Task: estimate the r2SCAN result for Ca-doped tetragonal (P42/nmc) Hf0.5Zr0.5O2 with Ca on 3.12% of cation sites and compensating vacancies on 1.56% of O sites (εxx = εyy = -2% referred to the polar phase's (001) plane, this phase's own lowest-energy orientation, one SQS realization, Zr16Hf15CaO63) (remark: the same calculation in r2SCAN+rVV10 missed its lab check).
Answer: ⟨ε^S⟩, static relative permittivity 57.1, mechanically clamped static dielectric constant in the film's thickness direction, with the fourfold axis in that direction 19.4, lowest eigenvalue of the clamped static dielectric tensor 19.2, intermediate principal component of the static permittivity tensor (clamped) 57.8 and maximum principal value of the clamped static dielectric tensor (constant strain) 94.4

Q: What does ωB97M-V//ωB97X-D3(BJ) give for the gas-phase ion-pair formation e⁻ + Mn(MeCp)(CO) → Mn(MeCp)⁻ + CO⁺ + e⁻ (remark: not checked against measurements)?
A: The thermochemical onset at 0 K is 14.13 eV.